When iridium tetrafluoride (100) (Fdd2, orthorhombic) (11.7 Å slab) is calculated with PBEsol, the surface energy per unit area is 0.60 J/m². When ZnHf2Si (010) (P21/m, monoclinic) (9.2 Å slab) is calculated with PBEsol, the surface energy per unit area is 2.27 J/m². We ran r2SCAN on RhInO3 (001) (Pnma, orthorhombic) (7.9 Å slab) and found that its surface energy per unit area is 1.73 J/m². We ran rMS-RPBEl on Al2La2Ge (100) (Cmcm, orthorhombic) (8.2 Å slab) (remark: doubtful: it includes the strain energy of another functional's geometry) and found that its surface energy per unit area is 0.95 J/m². When manganese aluminum (100) (Pmma, orthorhombic) (21.3 Å slab) is calculated with PET-OMat-S (machine-learned potential), the surface energy per unit area is 1.59 J/m². We ran AM05 on Sr4Sb2O (100) (I4mm, tetragonal) (12.3 Å slab) (remark: doubtful: it includes the strain energy of another functional's geometry) and found that its surface energy per unit area is 0.81 J/m². When potassium dichloroiodate (11-20) (P63/mmc, hexagonal) (5.0 Å slab) is calculated with r2SCAN, the surface energy per unit area is 0.09 J/m². We ran LDA on Ni4YAs2 (001) (P42/mnm, tetragonal) (9.3 Å slab) (remark: doubtful: it includes the strain energy of another functional's geometry) and found that its surface energy per unit area is 1.89 J/m². We ran r2SCAN on In3Pt2RhMg3 (10-10) (P-62m, hexagonal) (6.7 Å slab) (remark: doubtful: it includes the strain energy of another functional's geometry) and found that its surface energy per unit area is 1.18 J/m². We ran PBEsol on the (10-10) surface of Au3Cu (R-3m) (8.2 Å film) and found that its surface energy per unit area is 1.22 J/m². We ran PBEsol on PdRb2O2 (010) (Cmc21, orthorhombic) (16.8 Å slab) and found that its surface energy per unit area is 0.57 J/m². When WTi (110) (Cmme, orthorhombic) (7.7 Å slab) is calculated with EAM (force field), the surface energy per unit area is 2.16 J/m². We ran HSE06 on Cu2MoTi5 (100) (I4/mmm, tetragonal) (6.7 Å slab) (remark: doubtful: it includes the strain energy of another functional's geometry) and found that its surface energy per unit area is 2.04 J/m². We ran r2SCAN+rVV10 on NiPtSb4 (110) (P2/m, monoclinic) (9.5 Å slab) and found that its surface energy per unit area is 0.89 J/m². We ran PET-OMat-S (machine-learned potential) on Ag3Ca3AsSb2 (10-10) (P-62m, hexagonal) (12.7 Å slab) and found that its surface energy per unit area is 0.70 J/m². When IrV3 (110) (Fm-3m, cubic) (10.5 Å slab) is calculated with r2SCAN+rVV10, the surface energy per unit area is 3.33 J/m².